| compound | case | functional | remark | d(Al–H) at the transition state for the bond being cleaved [Å] | magnitude of the TS imaginary frequency with the slab atoms held fixed [cm^-1] | net Bader charge of the adsorbate at the transition state [e] | ZPE(TS) − ZPE(reactant state) [eV] |
|---|---|---|---|---|---|---|---|
| reaction AlH2(Me-amd)* → AlH(Me-amd)* + H* on Al-terminated θ-CuAl2(001) | Me-amd: N,N'-dimethylacetamidinate | rev-vdW-DF2 | - | 2.96 | 503 | -1.80 | -0.06 |
| surface dissociation step AlHCl* + * → AlCl* + H* on Al/Sc-terminated Al3Sc(111) | - | rev-vdW-DF2 | - | 2.32 | 479 | -0.93 | -0.06 |
| surface dissociation step AlH2F* + * → AlHF* + H* on Al/Co-terminated CoAl(110) | - | rev-vdW-DF2 | - | 2.20 | 303 | 0.37 | -0.03 |
| H abstraction from adsorbed AlH3(N(CH3)3), giving AlH2(N(CH3)3)* + H*, on Al/Rh-terminated RhAl(110) | - | rev-vdW-DF2 | it probably has a faster way to split | 2.53 | 357 | 0.68 | -0.05 |
| reaction AlH3(N(CH3)3)* → AlH2(N(CH3)3)* + H* on Al/Ni-terminated NiAl(110) precovered with 3.2 CH2CHCH2 per nm² | surface cell area 0.94 nm² | rev-vdW-DF2 | - | 2.47 | 351 | 0.05 | -0.03 |
| H abstraction from adsorbed AlH2(N(CH3)2), giving AlH(N(CH3)2)* + H*, on W(110) | - | rev-vdW-DF2 | - | 2.00 | 398 | -0.20 | -0.03 |
| AlH(CH3)2* ⟶ Al(CH3)2* + H* at the Al-terminated (110) facet of γ-phase TiAl | - | rev-vdW-DF2 | further bonds break past the saddle | 2.14 | 443 | -1.22 | -0.04 |